SrInGaO4 (Imma) | SOGGA11 | directionally averaged hole effective mass (harmonic mean): 2.662 m₀ | mixing energy relative to SrIn<sub>2</sub>O<sub>4</sub> and SrGa<sub>2</sub>O<sub>4</sub> in the Fd-3m structure: 12.68 meV/atom
In1 O4 Pd2 (C2/c, no. 15), Ga incorporated on the In sublattice, 1-in-4 replacement | r²SCAN+rVV10 (remark: doubtful: it includes the strain energy of another functional's geometry) | substitutional energy: 0.32 eV
Be1 Cd2 O3 (Cmc2<sub>1</sub>, no. 36), Hg incorporated on the Cd sublattice, 1-in-16 replacement | hybrid DFT (HSE06) | substitutional energy: 1.85 eV
Ge6 Mg1 Rh4 (I-42m, no. 121), (001) face, 13.6-Å-thick slab | r²SCAN+SOC (remark: doubtful: it includes the strain energy of another functional's geometry) | γ<sub>surf</sub>: 1.37 J m⁻²
Ag2 Co5 Ni3 (P3m1, no. 156) | WC | electronic DOS in a window of about ±0.4 eV centered on the Fermi energy: 1.004 states/eV per atom | spin polarization near the Fermi level: -64.98 % | maximum atom-resolved spin moment: 1.732 μ_B
C1 La3 Sb1 (Pm-3m, no. 221), Y incorporated on the La sublattice, 1-in-24 replacement | r²SCAN+SOC | substitutional energy: 0.01 eV
Ga6 Hf1 Ti5 (Immm, no. 71), neutral Hf on the Ga site (next to 4 Ga, 2 Hf and 6 Ti), calculated in a cell of 36 atoms | hybrid DFT (HSE06) | electronic DOS in a window of about ±0.4 eV centered on the Fermi energy: 0.532 states/eV per atom
SrNi2Ge2 (I4/mmm), (101) surface, 11.5 Å film | HISS | electronic DOS in a window of about ±0.2 eV centered on the Fermi energy: 0.417 states/eV per atom
Ge1 Se1 (Cm, no. 8), neutral Ge vacancy (3-fold site), 30-atom simulation cell, Ge-rich chemical potentials | WC (remark: doubtful: it includes the strain energy of another functional's geometry) | E<sub>form</sub>: 0.96 eV
S10 Sn3 Zr2 (P-3m1, no. 164), neutral S on the Sn site (site 2 of 2), calculated in a cell of 45 atoms | DD-RSH-CAM | computed largest energy gap near the Fermi level: 2.001 eV | computed HOMO-LUMO gap: 2.001 eV
Ru2 Si1 W1 (P4/mmm, no. 123) | hybrid DFT (HSE06) | electronic DOS in a window of about ±0.2 eV centered on the Fermi energy: 0.372 states/eV per atom | ⟨v<sub>F</sub>⟩: 7.286 10⁵ m/s
La1 O6 Pt1 Sb1 (P312, no. 149) | DFT (PBEsol) | min. optical phonon freq. at Γ (imag. as negative): 118.6 cm-1
La1 Pd6 Te2 (Cm, no. 8) | SOGGA | electronic DOS in a window of about ±0.4 eV centered on the Fermi energy: 0.507 states/eV per atom
Al3 Au4 La2 Si1 (P-4m2, no. 115), neutral Au vacancy (site 1 of 3), calculated in a cell of 30 atoms | DFT (r2SCAN) | electronic DOS in a window of about ±0.4 eV centered on the Fermi energy: 0.472 states/eV per atom
orthorhombic LaGaO3 (Pnma), Cd substituting for Ga, 1 in 8 | vdW-DF-cx (remark: doubtful: the moment doesn't fit the electron count, so bands are partly filled on this k-mesh) | total spin magnetic moment of the cell: 0.829 μ_B | maximum atom-resolved spin moment: 0.110 μ_B
La1 O2 Sb1 Y1 (I4mm, no. 107), (100) face, 3.9-Å-thick slab | HSE12 | work function Φ: 4.06 eV